Computed values

According to HSE06+SOC, electrons in PbCdOCl2 (P2_1/c) has a Seebeck coefficient at 900 K (doping 1e+18 per cm³) of -711 μV/K, a Seebeck coefficient at 900 K (doping 1e+19 per cm³) of -513 μV/K, a Seebeck coefficient at 900 K (doping 1e+20 per cm³) of -318 μV/K and a Seebeck coefficient at 900 K (doping 1e+21 per cm³) of -135 μV/K.